{"formula": "Ni8Th3Y", "sg": "Fmmm", "xc": "r2SCAN meta-GGA", "ΔHf [eV atom⁻¹]": -0.36}
{"formula": "Ba3Ti2SnO9", "sg": "P-3m1", "xc": "r2SCAN+rVV10", "ΔHf [eV atom⁻¹]": -3.18}
{"formula": "PaSn2O4Cl", "sg": "P4/mmm", "xc": "r2SCAN meta-GGA", "ΔHf [eV atom⁻¹]": -2.42}
{"formula": "Sc2Cu4Si4H", "sg": "P4mm", "case": "no spin", "xc": "r2SCAN meta-GGA", "ΔHf [eV atom⁻¹]": -0.34}
{"formula": "NiGeTe", "sg": "P21/c", "xc": "DFT (PBEsol)", "ΔHf [eV atom⁻¹]": -0.24}
{"formula": "PdScY2", "sg": "Pnma", "xc": "DFT (PBE)", "ΔHf [eV atom⁻¹]": -0.45}
{"formula": "Ba3P4Rb6S16", "sg": "P-42m", "xc": "r2SCAN+rVV10", "ΔHf [eV atom⁻¹]": -1.31}
{"formula": "F6Na3Rh", "sg": "P2_1/c", "xc": "r2SCAN+rVV10", "ΔHf [eV atom⁻¹]": -2.60}
{"formula": "Al2MgS4", "sg": "P2_1/m", "xc": "r2SCAN meta-GGA", "ΔHf [eV atom⁻¹]": -1.34}
{"formula": "Br6CsCuZr", "sg": "P1", "xc": "r2SCAN+rVV10", "ΔHf [eV atom⁻¹]": -1.46}
{"formula": "AsCsNi", "sg": "Pnma", "xc": "r2SCAN meta-GGA", "ΔHf [eV atom⁻¹]": -0.45}
{"formula": "Li2Nb8Pt2Rh7", "sg": "I4/mmm", "xc": "r2SCAN+rVV10", "ΔHf [eV atom⁻¹]": -0.47}
{"formula": "spinel Co2MgO4", "xc": "r2SCAN meta-GGA", "ΔHf [eV atom⁻¹]": -1.84}
{"formula": "B6CrV2", "sg": "P6/mmm", "xc": "r2SCAN meta-GGA", "ΔHf [eV atom⁻¹]": -0.63}
{"formula": "NiS2", "sg": "Pnnm", "experimental value": "NiS2 (Pa-3): formation enthalpy -131.4 kJ/mol, or -0.454 eV/atom (298 K)", "xc": "r2SCAN meta-GGA", "ΔHf [eV atom⁻¹]": -0.42}
{"formula": "CoGaZr", "sg": "P-62m", "xc": "r2SCAN meta-GGA", "ΔHf [eV atom⁻¹]": -0.53}
{"formula": "Ba3Pd8", "sg": "P-4m2", "xc": "r2SCAN meta-GGA", "ΔHf [eV atom⁻¹]": -0.49}
{"formula": "H6KRbSi2", "sg": "R-3m", "xc": "r2SCAN meta-GGA", "ΔHf [eV atom⁻¹]": -0.16}
{"formula": "CdCl2", "sg": "P4/nmm", "experimental value": "CdCl2 (R-3m): formation enthalpy -93 kcal/mol (291 K)", "xc": "HSE06+D3", "ΔHf [eV atom⁻¹]": -1.16}
{"formula": "KLu2NaO4", "sg": "R-3m", "xc": "r2SCAN meta-GGA", "ΔHf [eV atom⁻¹]": -3.03}
{"formula": "SnZr2", "sg": "I4/mmm", "xc": "r2SCAN meta-GGA", "ΔHf [eV atom⁻¹]": -0.53}
{"formula": "CaCuLaO4", "sg": "I4mm", "xc": "r2SCAN meta-GGA", "ΔHf [eV atom⁻¹]": -2.50}
{"formula": "YBiO2Br2", "sg": "Pmma", "xc": "DFT (PBEsol)", "ΔHf [eV atom⁻¹]": -2.08}
{"formula": "NbPd8Ti", "sg": "P-4m2", "case": "treated as non-magnetic", "xc": "r2SCAN meta-GGA", "ΔHf [eV atom⁻¹]": -0.47}
{"formula": "BiLaPd", "sg": "P6_3mc", "xc": "r2SCAN+rVV10", "ΔHf [eV atom⁻¹]": -1.05}
{"formula": "KIO3", "sg": "P1", "experimental value": "formation enthalpy -501.4 kJ/mol (298 K)", "xc": "r2SCAN meta-GGA", "ΔHf [eV atom⁻¹]": -1.03}
{"formula": "Ba2OTe", "sg": "P4/nmm", "xc": "r2SCAN+rVV10", "ΔHf [eV atom⁻¹]": -2.52}
{"formula": "cubic OZr", "xc": "r2SCAN+rVV10", "ΔHf [eV atom⁻¹]": -2.52}
{"formula": "Ag2NaSe4Ta", "sg": "I-42m", "xc": "r2SCAN+rVV10", "ΔHf [eV atom⁻¹]": -0.68}
{"formula": "CuMg2Sb2", "sg": "I-42d", "xc": "r2SCAN meta-GGA", "ΔHf [eV atom⁻¹]": -0.32}
{"formula": "BiZr", "sg": "Cmcm", "xc": "r2SCAN meta-GGA", "ΔHf [eV atom⁻¹]": -0.48}
{"formula": "KN3", "sg": "R-3m", "experimental value": "KN3 (I4/mcm): formation enthalpy -0.33 kcal/mol, or -0.00358 eV/atom", "xc": "r2SCAN+rVV10", "ΔHf [eV atom⁻¹]": -0.20}